DFT results

Q: What does r²SCAN+D3(BJ) give for C6H4ClNO in P2_1 (P = 0.5 GPa)?
A: The calculated bandgap is 1.12 eV.